First-principles data

Li<sub>3</sub>SI in R3, #146 | PBE+D3(BJ) | electron effective mass m*: 0.34 m_0
SrMgOS in R3m, #160, at 4 GPa | PBE | electron effective mass m*: 0.32 m_0
SnTi<sub>3</sub>O<sub>8</sub> in P-4, #81 | r²SCAN | electron effective mass m*: 1.83 m_0
GaAlBP<sub>3</sub> in C222<sub>1</sub>, #20 | revTPSS | electron effective mass m*: 0.33 m_0
Li<sub>4</sub>TaBiNb<sub>2</sub>O<sub>12</sub> in R3, #146, +1.5% uniaxial strain along [0001] | rev-vdW-DF2 | electron effective mass m*: 2.32 m_0
InGaAl₂N₄ in P3m1, #156 | revPBE | electron effective mass m*: 0.18 m_0
Bi<sub>2</sub>FeAlO<sub>6</sub> in Pmm2, #25, +2% biaxial strain in the (001) plane, other dimensions held | LDA (remark: not the ground state; doubtful) | electron effective mass m*: 2.31 m_0
CdGa2O4 in R3m | PBE | electron effective mass m*: 0.21 m_0
SnGe<sub>2</sub>O<sub>6</sub> in C222, #21 | PBEsol | electron effective mass m*: 0.39 m_0
BeZn2SSe2 in P3m1 | PBEsol | electron effective mass m*: 0.16 m_0
AgTlTe in Pnma, #62 | AM05 | electron effective mass m*: 0.18 m_0
Sr<sub>2</sub>HfGeO<sub>6</sub> in Fm-3m, #225 | WC | electron effective mass m*: 0.36 m_0